DFT results

A-La₂O₃, substitutional Si impurity at the O site (6-fold site), sublattice concentration 1/18 / DD-RSH-CAM / cell spin magnetic moment: 2 Bohr magnetons / maximum local spin moment: 0.512 Bohr magnetons
CeCoC₂(010) surface (space group Cc), t_film = 5.2 Å / HSE / calculated bandgap energy: 0.7 eV